{"compound": "rhombohedral bismuth telluride", "space_group": "R-3m", "system": "2D form, 1-layer slab", "method": "PET-OMAD-S+D3(BJ) (machine-learned potential)", "cleaving energy [J m-2]": 0.71}
{"compound": "Hf5C2N3", "space_group": "C2/m", "system": "S substituting for C, 1 in 6", "method": "PBE", "near-Fermi-level density of states (DOS, window half-width ≈ 0.4 eV) [states/eV per atom]": 0.253}
{"compound": "tetragonal SiV₂MoO₁₀", "space_group": "P-4", "system": "2D form, 2-layer slab", "method": "PBE+D3(BJ)", "electron affinity [eV]": 6.46}
{"compound": "monoclinic Li₂Ga₂Se₃S(010)", "space_group": "Cm", "system": "3.9 Å thick", "method": "PBE+D3", "electron affinity [eV]": 3.60}